{"compound": "Sc₂Ag₂C", "system": "(11-20) slab, around 10 Å in thickness, indices relative to the ordered structure's axes, outermost Sc exchanged for Lu", "method": "DFT (PBEsol)", "theoretical band-gap energy [eV]": 0.00}
{"compound": "CaTi₂IrO₈", "space_group": "No. 65", "system": "neutral vacancy on the oxygen sublattice (V_O) (next to 2 Ti), supercell size: 24 atoms", "method": "DFT (PBEsol)", "electronic density of states near the Fermi level (within about 0.4 eV) [states/eV per atom]": 0.402}
{"compound": "Pd₂In", "space_group": "No. 62", "system": "(100) slab, film thickness 5.6 Å", "method": "DFT (PBEsol)", "surface energy [J m⁻²]": 1.42}
{"compound": "FeCo₄Cu₃", "space_group": "No. 47", "method": "DFT (PBEsol)", "net magnetization [μB per atom]": 1.14}